Q: What does r²SCAN+rVV10 give for a C atom (in a molecule with no bond to the surface; bonded to H, 2 C and Ru; one of 10 alike) of intact adsorbed RuCp2 on α-cristobalite SiO2(101) with 4.9 Q³ silanols/nm² (areal coverage of 0.61 per square nanometer)?
A: The bonded C–H distance is 1.08 Å, the d_C-C is 1.43 Å, the bonded C–Ru distance is 2.17 Å and the Δz above the uppermost heavy atom of the adsorbate-free surface is 3.9 Å.